Simulation summary

In2SeS [P1, No. 1]
functional: RPA@r2SCAN
mixing energy relative to InSe and InS in the C2/m structure: 6.829 meV/atom